fluorite CaF2, Al_{i}
functional: r²SCAN
remark: this charge state isn't settled
shortest Al–F bond length, q = +3: 1.79 Å
shortest Al–F bond length, q = +1: 1.93 Å
shortest Al–F bond length, q = 0: 1.87 Å
shortest Al–F bond length, q = -1: 1.97 Å
shortest Al–Ca bond length, q = -4: 2.55 Å
shortest Al–Ca bond length, q = -5: 2.60 Å

rutile MgF2, Al_{i}
functional: r²SCAN
shortest Al–F bond length, q = +3: 1.73 Å
shortest Al–F bond length, q = +1: 1.81 Å